DFT results

HgPb<sub>2</sub>S<sub>3</sub> (space group C2/m) by DFT-PBEsol → cell volume per atom 24.5 Å3/atom
InCuAg (space group I4mm), under biaxial strain of -4.5% in the (100) plane, other dimensions fixed by PET-MAD-S 1.6 (machine-learned potential) → lowest q = 0 optical phonon frequency ν<sub>opt</sub> (minus sign if imaginary) 138.3 cm⁻¹
ordered Hf<sub>0.2</sub>Zr<sub>0.8</sub> (space group Immm), ε<sub>biax</sub> = -2% in the (010) plane by DFT-HSE06 → cell volume per atom 22.4 Å3/atom
Ti<sub>3</sub>S<sub>2</sub>Se<sub>4</sub> (space group P3m1) by r2SCAN+rVV10 → bulk modulus B 38 GPa